First-principles data

hybrid DFT (HSE06) run on Mg₃BN₃ (P6₃/m, No. 176) finished: unit-cell parameter a = 6.020 Å, unit-cell edge length c = 4.470 Å, ρ = 2.977 g/cc, average nearest-neighbour interatomic distance = 1.733 Å, minimum interatomic distance = 1.496 Å [expt.: Mg3BN3 (tetragonal, high-pressure phase): density = 2.75 g/cm³]
DFT (LDA) run on TlCrVI6 (P312), (11-20) surface, 7.1 Å film finished: net magnetization = 0.67 μ_B/atom
PET-OMat-S+D3(BJ) (machine-learned potential) run on Ca₂MgSbBi (Cmc2₁, No. 36) finished: average volume per atom = 29.1 A^3/atom
DFT (r2SCAN) run on Mn₃WO₆ (R-3, No. 148), neutral Mn vacancy, 40-atom cell (remark: not the ground state) finished: mean outward relaxation of the nearest neighbours around the defect = 0.193 Å, maximum host-atom displacement = 0.433 Å